First-principles data

We ran SevenNet-l3i5 (machine-learned potential) on cubic Ag4Ta3NbO12 [Im-3m] (remark: doubtful: the cell and its end members may not have kept one structure) and found that its energy relative to the composition-weighted average of AgTaO3 and AgNbO3 in their Pm-3m forms is -0.113 meV/atom.